Computed values

Formula & Symmetry & System & Theory & Remark & Result \\
\hline
one Mo atom on free-standing pristine monolayer 1T-PtSe2 & - & - & r2SCAN+rVV10 & this method missed its lab check; may not be converged & binding energy at the global-minimum site with respect to the free atom, positive if bound 3.77 eV; saddle-point energy for passing through, measured from the free-atom limit -1.56 eV; E_f at the lowest-energy site (μ_Mo = bulk Mo) 2.22 eV; E_f of the penetration transition state (μ_Mo = bulk Mo) 4.44 eV \\
Al & Fm-3m & N-N pair (interstitial N), 108-site supercell, 3.20 Å apart, sharing no host neighbours, each N beside 4 Al & RPBE on rescaled r2SCAN geometries & not checked against measurements; takes r2SCAN's k-mesh correction, which is too large for this functional; the interaction reaches far, so further shells and periodic images may matter & pair binding energy (positive when binding is favorable) 0.165 eV \\
one Ni atom on free-standing graphene with a four-atom hole (one C and its three neighbours) & - & - & RPBE on r2SCAN+rVV10 geometries & the same calculation in r2SCAN+rVV10 missed its lab check & binding energy at the global-minimum site with respect to the free atom, positive if bound 3.28 eV; energy change from an adatom on the pristine sheet to the most stable site -2.52 eV \\
hexagonal Ru & P63/mmc & pair of N atoms occupying interstitial sites, 96-site supercell & PBEsol on rescaled r2SCAN geometries & not checked against measurements; may not be converged with the k-mesh & maximum binding energy among the configurations examined (attraction positive) 0.007 eV \\
one Ti adatom on free-standing monolayer 1H-MoS2 with one Mo replaced by Re & - & - & RPBE on r2SCAN+rVV10 geometries & the same calculation in r2SCAN+rVV10 missed its lab check; a lower state that displaces an atom of the sheet isn't counted & binding energy at the global-minimum site with respect to the free atom, positive if bound 2.76 eV; energy change from an adatom on the pristine sheet to the most stable site -0.68 eV \\
one Al atom on free-standing monolayer 1H-MoSe2 with two Se vacancies, one in each face and as close as they can be & - & - & r2SCAN+rVV10 & this method missed its lab check & binding energy at the global-minimum site with respect to the free atom, positive if bound 2.54 eV; saddle-point energy for passing through, measured from the free-atom limit -1.00 eV; E_f at the lowest-energy site (μ_Al = bulk Al) 1.19 eV; E_f of the penetration transition state (μ_Al = bulk Al) 2.74 eV; energy change from an adatom on the pristine sheet to the most stable site -1.18 eV; energy difference between the penetration transition state and an adatom on the pristine sheet, positive if the transition state is higher 0.37 eV \\
Cu & Fm-3m & Ru-F pair (Ru on Cu's site and F on Cu's site), 108-site supercell, 2.90 Å apart, on lattice sites 2.53 Å apart, sharing no host neighbours & PBEsol on rescaled r2SCAN geometries & the same calculation in r2SCAN missed its lab check on indium's pairs in Cu and Ag & pair binding energy (positive when binding is favorable) -0.173 eV \\
Co/1T-HfS2 monolayer with one upper-face S monovacancy (one Co atom, no substrate) & - & - & RPBE on r2SCAN+rVV10 geometries & the same calculation in r2SCAN+rVV10 missed its lab check & binding energy at the global-minimum site with respect to the free atom, positive if bound 3.97 eV; saddle-point energy for passing through, measured from the free-atom limit -1.77 eV; energy change from an adatom on the pristine sheet to the most stable site -0.78 eV; energy difference between the penetration transition state and an adatom on the pristine sheet, positive if the transition state is higher 1.42 eV \\
tetragonal CuAl2 & I4/mcm & pair of C atoms occupying interstitial sites, θ phase structure, 96-site supercell, 5.16 Å apart, sharing no host neighbours, each C beside 4 Al & PBEsol on rescaled r2SCAN geometries & not checked against measurements; may not be converged with the k-mesh & pair binding energy (positive when binding is favorable) 0.004 eV \\
single In atom on freestanding pristine monolayer MoSe2 in the 1H phase & - & - & HSE06+rVV10 on r2SCAN+rVV10 geometries & the same calculation in r2SCAN+rVV10 missed its lab check & binding energy at the global-minimum site with respect to the free atom, positive if bound 1.32 eV; saddle-point energy for passing through, measured from the free-atom limit 3.15 eV \\
one Ag adatom on freestanding intact graphene with the in-plane lattice expanded by 2% biaxially & - & - & HSE06+rVV10 on r2SCAN+rVV10 geometries & the same calculation in r2SCAN+rVV10 missed its lab check & binding energy at the global-minimum site with respect to the free atom, positive if bound 0.18 eV; saddle-point energy for passing through, measured from the free-atom limit 11.42 eV \\
Pd adatom on a free-standing 1T-HfS2 monolayer with a nearest-neighbour S divacancy across the layer, one vacancy in the top and one in the bottom face & - & - & RPBE on r2SCAN+rVV10 geometries & the same calculation in r2SCAN+rVV10 missed its lab check & binding energy at the global-minimum site with respect to the free atom, positive if bound 4.05 eV; saddle-point energy for passing through, measured from the free-atom limit -2.50 eV; energy change from an adatom on the pristine sheet to the most stable site -1.54 eV; energy difference between the penetration transition state and an adatom on the pristine sheet, positive if the transition state is higher 0.01 eV \\
single Fe atom on freestanding 1H-WSe2 monolayer with two adjacent Se column vacancies (four Se atoms missing) & - & - & HSE06+rVV10 on r2SCAN+rVV10 geometries & the same calculation in r2SCAN+rVV10 missed its lab check & binding energy at the global-minimum site with respect to the free atom, positive if bound 3.71 eV; saddle-point energy for passing through, measured from the free-atom limit -2.09 eV; energy change from an adatom on the pristine sheet to the most stable site -3.36 eV; energy difference between the penetration transition state and an adatom on the pristine sheet, positive if the transition state is higher -1.74 eV \\
free-standing h-BN monolayer with one six-membered ring removed, plus one Ga adatom & - & - & HSE06+rVV10 on r2SCAN+rVV10 geometries & the same calculation in r2SCAN+rVV10 missed its lab check & binding energy at the global-minimum site with respect to the free atom, positive if bound 4.49 eV; energy change from an adatom on the pristine sheet to the most stable site -4.18 eV \\
single Nb adatom on suspended graphene with a Stone–Wales (55-77) defect & - & - & HSE06+rVV10 on r2SCAN+rVV10 geometries & the same calculation in r2SCAN+rVV10 missed its lab check & binding energy at the global-minimum site with respect to the free atom, positive if bound 3.01 eV; saddle-point energy for passing through, measured from the free-atom limit 0.73 eV; energy change from an adatom on the pristine sheet to the most stable site -1.81 eV; energy difference between the penetration transition state and an adatom on the pristine sheet, positive if the transition state is higher 1.93 eV \\
one Pt atom on free-standing monolayer h-BN with a 21.8° tilt boundary of pentagons and heptagons, with B-B bonds & - & - & RPBE on r2SCAN+rVV10 geometries & the same calculation in r2SCAN+rVV10 missed its lab check & binding energy at the global-minimum site with respect to the free atom, positive if bound 3.15 eV; saddle-point energy for passing through, measured from the free-atom limit 0.18 eV; energy change from an adatom on the pristine sheet to the most stable site -2.13 eV; energy difference between the penetration transition state and an adatom on the pristine sheet, positive if the transition state is higher 1.20 eV \\
one Mn atom on free-standing monolayer h-BN with a single B vacancy, at 2% biaxial tension & - & - & HSE06+rVV10 on r2SCAN+rVV10 geometries & the same calculation in r2SCAN+rVV10 missed its lab check & binding energy at the global-minimum site with respect to the free atom, positive if bound 7.80 eV; saddle-point energy for passing through, measured from the free-atom limit -7.38 eV \\
one Zr atom on free-standing pristine monolayer GaS & - & - & rev-vdW-DF2 on r2SCAN+rVV10 geometries & the same calculation in r2SCAN+rVV10 missed its lab check; the atom pulls one of the sheet's from its place; a lower state that displaces an atom of the sheet isn't counted & binding energy at the global-minimum site with respect to the free atom, positive if bound 3.60 eV \\
single In atom on freestanding monolayer 1H-MoS2 with a V_Mo defect & - & - & HSE06+rVV10 on r2SCAN+rVV10 geometries & the same calculation in r2SCAN+rVV10 missed its lab check & binding energy at the global-minimum site with respect to the free atom, positive if bound 5.79 eV; saddle-point energy for passing through, measured from the free-atom limit -3.48 eV; energy change from an adatom on the pristine sheet to the most stable site -4.30 eV; energy difference between the penetration transition state and an adatom on the pristine sheet, positive if the transition state is higher -1.99 eV \\
cubic Ir & Fm-3m & pair of N atoms occupying interstitial sites, 108-site supercell, 3.26 Å apart, sharing no host neighbours, each N beside 4 Ir & PBEsol on rescaled r2SCAN geometries & not checked against measurements; the interaction reaches far, so further shells and periodic images may matter & pair binding energy (positive when binding is favorable) 0.301 eV \\
Fe adatom on free-standing graphene with a hexavacancy (one six-membered ring missing) whose 6 rim atoms are replaced by O & - & - & RPBE on r2SCAN+rVV10 geometries & the same calculation in r2SCAN+rVV10 missed its lab check & binding energy at the global-minimum site with respect to the free atom, positive if bound 0.53 eV; energy change from an adatom on the pristine sheet to the most stable site -0.55 eV \\
one Se atom on free-standing graphene with a six-atom hole (one ring) & - & - & HSE06-D3(BJ) on r2SCAN+rVV10 geometries & barely checked against measurements & adsorption energy E_ads at the most favourable site (referenced to the free atom, positive means bound) 6.92 eV \\
Co adatom on free-standing 1L 1H-MoSe2 with a MoSe6 nanopore (one Mo and all six Se bonded to it absent) & - & - & rev-vdW-DF2 on r2SCAN+rVV10 geometries & the same calculation in r2SCAN+rVV10 missed its lab check; includes a lasting relaxation of the sheet; the empty opening is metastable & binding energy at the global-minimum site with respect to the free atom, positive if bound 5.65 eV; energy change from an adatom on the pristine sheet to the most stable site -3.32 eV \\
one Ni atom on free-standing monolayer 1H-TaS2 with one S vacancy in the upper face & - & - & r2SCAN+rVV10 on rev-vdW-DF2 geometries & this method missed its lab check; noisy, as this method makes the sheet falsely magnetic & binding energy at the global-minimum site with respect to the free atom, positive if bound 4.36 eV; saddle-point energy for passing through, measured from the free-atom limit -2.12 eV; energy change from an adatom on the pristine sheet to the most stable site -0.36 eV; energy difference between the penetration transition state and an adatom on the pristine sheet, positive if the transition state is higher 1.87 eV \\
single Sn atom on free-standing ML 1H-MoS2 with an in-plane S divacancy, both vacancies in the top face at adjacent sites & - & - & RPBE on r2SCAN+rVV10 geometries & the same calculation in r2SCAN+rVV10 missed its lab check & binding energy at the global-minimum site with respect to the free atom, positive if bound 2.50 eV; saddle-point energy for passing through, measured from the free-atom limit 2.54 eV; energy change from an adatom on the pristine sheet to the most stable site -1.87 eV; energy difference between the penetration transition state and an adatom on the pristine sheet, positive if the transition state is higher 3.18 eV \\
one hafnium atom on an unsupported InSe monolayer with one selenium vacancy on the upper side & - & - & RPBE on r2SCAN+rVV10 geometries & the same calculation in r2SCAN+rVV10 missed its lab check; the atom pulls one of the sheet's from its place; a lower state that displaces an atom of the sheet isn't counted & binding energy at the global-minimum site with respect to the free atom, positive if bound 4.72 eV; energy change from an adatom on the pristine sheet to the most stable site -0.48 eV \\
single W atom on freestanding 1H-WS2 monolayer with one S vacancy in the top S layer & - & - & HSE06+rVV10 on r2SCAN+rVV10 geometries & the same calculation in r2SCAN+rVV10 missed its lab check & binding energy at the global-minimum site with respect to the free atom, positive if bound 4.70 eV; saddle-point energy for passing through, measured from the free-atom limit -0.62 eV; energy change from an adatom on the pristine sheet to the most stable site -3.34 eV; energy difference between the penetration transition state and an adatom on the pristine sheet, positive if the transition state is higher 0.74 eV \\
Y adatom on free-standing graphene with a divacancy having 4 edge C atoms substituted by N & - & - & RPBE on r2SCAN+rVV10 geometries & the same calculation in r2SCAN+rVV10 missed its lab check & binding energy at the global-minimum site with respect to the free atom, positive if bound 7.26 eV; saddle-point energy for passing through, measured from the free-atom limit -5.00 eV; energy change from an adatom on the pristine sheet to the most stable site -6.31 eV; energy difference between the penetration transition state and an adatom on the pristine sheet, positive if the transition state is higher -4.05 eV \\
one Cr atom on free-standing pristine monolayer 1T-ZrS2 & - & - & r2SCAN+rVV10 & this method missed its lab check & binding energy at the global-minimum site with respect to the free atom, positive if bound 2.77 eV; E_f at the lowest-energy site (μ_Cr = bulk Cr) 0.98 eV \\
one Pb atom on a perfect GaSe monolayer without a substrate & - & - & HSE06+rVV10 on r2SCAN+rVV10 geometries & the same calculation in r2SCAN+rVV10 missed its lab check & binding energy at the global-minimum site with respect to the free atom, positive if bound 0.80 eV \\
lone tantalum adatom on suspended monolayer 1H-WSe2 with one W and three of its coordinating Se atoms missing, cut from the upper surface & - & - & HSE06+rVV10 on r2SCAN+rVV10 geometries & the same calculation in r2SCAN+rVV10 missed its lab check & binding energy at the global-minimum site with respect to the free atom, positive if bound 9.62 eV; saddle-point energy for passing through, measured from the free-atom limit -9.09 eV; energy change from an adatom on the pristine sheet to the most stable site -7.77 eV; energy difference between the penetration transition state and an adatom on the pristine sheet, positive if the transition state is higher -7.24 eV \\
single Cl atom on free-standing nanoporous graphene (one hexagon of six C atoms removed, 6 pore-edge atoms substituted by N) & - & - & HSE06-D3(BJ) on r2SCAN+rVV10 geometries & barely checked against measurements & adsorption energy E_ads at the most favourable site (referenced to the free atom, positive means bound) 0.44 eV; energy relative to ½ Cl2 (at its deepest site) 0.87 eV \\